Crystal, Space group, Case, Method, Electron effective mass [m_e]
cubic CaNaP, F-43m, -, HSE06, 0.59
orthorhombic O6Pb2SnZr, Pmm2, "(001) biaxial strain, ε = -1%", PBEsol, 0.34
MgMoN2, P63/mmc, +1% uniaxial strain along [11-20], r2SCAN, 0.60
Pb2MoWO8, I-4, on the lattice of Ba2MoWO8, r2SCAN, 1.17
rhombohedral CdPb2SnTe4, R-3m, -, HISS, 0.13
tetragonal Ac2O4Zn, I4/mmm, "(001) biaxial strain, ε = +0.5%", PBEsol, 0.49
orthorhombic AuS2Tl, Cmcm, -, WC, 0.44
tetragonal BrCl5Cs2Ge, I4mm, [001] axis strained uniaxially by +3%, HSE06, 0.67